DFT results

Formula  Theory  Remark  Result
reaction Mo(N(CH3)2)* + H* → Mo* + HN(CH3)2* on Mo(321)  harmonic transition-state theory on optB88-vdW//rev-vdW-DF2  the same calculation in rev-vdW-DF2 missed its lab check on barriers; the saddle is only one stage's, and another may be higher; the barrier may be too low, as DFT didn't follow the whole path; DFT didn't follow the whole path  log10(kf/s⁻¹) at 200 °C, per site at unit coverages -4.2; log10(kf/s⁻¹) at 300 °C, per site at unit coverages -1.2; log10(kf/s⁻¹) at 400 °C, per site at unit coverages 1.0; log₁₀(k_−1/s⁻¹), reverse step, per site with θ = 1 for each reacting adsorbate, T = 300 °C 7.0
reaction cyclo[C(C(C)(CH2))CCC(CH2)CHCH]* → cyclo[C(CH2)CCCCHCH]* + CH2CC* on Ru(10-15)  harmonic transition-state theory on rev-vdW-DF2  this method missed its lab check on barriers  log10(kf/s⁻¹) at 200 °C -1.6; log10(kf/s⁻¹) at 300 °C 1.1; log10(kf/s⁻¹) at 400 °C 2.9; log₁₀(k_−1/s⁻¹), reverse step, per site with θ = 1 for each reacting adsorbate, T = 300 °C 4.6
bond scission in adsorbed CCCC to give 2 C2* on Rh(211)  harmonic transition-state theory on RPBE//rev-vdW-DF2  -  log10(kf/s⁻¹) at 200 °C 5.8; log10(kf/s⁻¹) at 300 °C 7.2; log10(kf/s⁻¹) at 400 °C 8.1; log₁₀(k_−1/s⁻¹), reverse step, per site with θ = 1 for each reacting adsorbate, T = 300 °C 0.2